First-principles data

Q: What does DFT (r2SCAN) give for Zn<sub>5</sub>Ba<sub>2</sub>O<sub>7</sub> in Pmn2<sub>1</sub>?
A: The maximum electromechanical coupling coefficient k_t² is 42.9 %, the maximum longitudinal piezoelectric strain coefficient is 79.2 pC/N, the piezoelectric coefficient e<sub>33</sub> along the direction of its maximum is 2.76 C/m², the largest transverse piezoelectric stress coefficient e<sub>31</sub>,f of a film clamped in plane is 3.85 C/m², the maximum longitudinal piezoelectric voltage coefficient is 224.2 mV m/N and the largest ratio of the squared effective piezoelectric coefficient e<sub>31</sub>,f to the absolute permittivity is 66.7 GPa.

Q: What does r2SCAN, an upper bound give for WSb<sub>2</sub>O<sub>6</sub> in Pc?
A: The energy gain from the polar distortion is 11.2 meV per atom and the polarization switching barrier is 11.2 meV per atom.

Q: What does DFT (r2SCAN) give for Ga<sub>2</sub>SrAs<sub>2</sub> in P6<sub>3</sub>/mmc?
A: The net magnetic moment μ is 0.00 μ_B/atom.

Task: estimate the hybrid DFT (HSE06) result for ScCuSe<sub>2</sub> in P3m1.
Answer: formation energy -1.32 eV/atom

Q: What does DFT (r2SCAN) give for the (111) surface of alpha-PbO2-type tin(IV) oxide?
A: The specific surface energy is 1.52 J m-2.

Task: estimate the Meep, on r2SCAN with the gap of HSE06 result for TlSbO2 in C2/c.
Answer: wire-grid PER at 248 nm 38.8 dB and wire-grid transmittance T at λ = 248 nm 42 %

Task: estimate the DFT (r2SCAN) result for AlBiBa<sub>2</sub>Te<sub>3</sub>Se<sub>2</sub> in P2<sub>1</sub>/c.
Answer: formation energy -1.34 eV/atom

Q: What does r2SCAN+D4 give for Nb<sub>2</sub>Zr in Fd-3m?
A: The formation energy is 0.06 eV/atom.

Task: estimate the hybrid DFT (HSE06) result for chalcopyrite zinc tin nitride.
Answer: HSE06 Fermi surface complexity factor for electrons 0.9, HSE06 conduction-band effective mass in the light-mass direction 0.12 mₑ, HSE06 electron effective mass along the heaviest direction 0.12 mₑ, minimum same-k energy spacing from the lowest conduction band to the next near the conduction band minimum in HSE06 2.68 eV, assured Fermi surface complexity factor for electrons from HSE06 0.9 and assured electron density-of-states effective mass (HSE06) 0.11 mₑ

Task: estimate the r2SCAN+rVV10 result for the (10-14) surface of NF<sub>3</sub> (trifluoramine) in R3c.
Answer: specific surface energy 0.07 J m-2

Task: estimate the DFT (r2SCAN) result for the (100) surface of WBi<sub>4</sub>O<sub>8</sub>Te in Pnc2 (remark: may be polar).
Answer: specific surface energy 1.14 J m-2

Q: What does DFT (r2SCAN) give for Cu4ZnAl in Amm2 (spin-orbit: if heavy)?
A: The phonon-limited resistivity at 300 K along the most conductive direction (r2SCAN, with any spin-orbit correction) is 3.61 μΩ cm, the maximum-to-minimum directional resistivity ratio from r2SCAN with any spin-orbit coupling correction is 1.35, the phonon-limited resistivity at 77 K from the Ziman formula (r2SCAN, including any spin-orbit correction) is 0.63 μΩ cm, the phonon-limited TCR at 300 K (r2SCAN, including any SOC correction) is 0.368 % per K, the τ<sub>Drude</sub> (300 K, r2SCAN, SOC-corrected where applicable) is 17.0 fs and the unscreened plasma frequency (r2SCAN, spin-orbit corrected where applicable) is 8.23 eV.